Simulation summary

Q: What does r2SCAN give for an In atom (bonded to 5 O at 2.08 to 2.27 Å) in amorphous In-Ga oxide (In:Ga = 2:1) (defect-free, quenched sample 3) (remark: such values missed their lab check, which had only other elements; a learned potential made the glass)?
A: The quadrupole coupling C_Q of ¹¹⁵In is 337 MHz and the field-gradient asymmetry η is 0.11.

Q: What does r2SCAN give for an O atom (bonded to 1 Ga and 3 Zn; 2.98 Å from the defect) at an O vacancy holding one H (charge -1; as H on metal; the missing O was bonded to 1 Ga and 3 Zn; nearest metals Zn at 1.7 Å, Ga at 1.9 Å, Zn at 1.9 Å, Zn at 2.0 Å and Zn at 3.5 Å) in gallium zinc oxide (amorphous, 1 Ga per 2 Zn) (remark: not checked against measurements; a learned potential made the glass; it may ionize in a larger cell; metals trap two of the electrons, and in HSE06 such forms are almost never as stable as charge +1; without the cell's charged background, about 0.2 eV higher per unit of positive charge; with the core hole its sign may differ)?
A: The initial-state O 1s binding-energy shift (relative to its element's mean in the defect-free film) is -0.52 eV and the initial-state O 1s binding-energy shift (relative to the same atom without the defect) is -0.15 eV.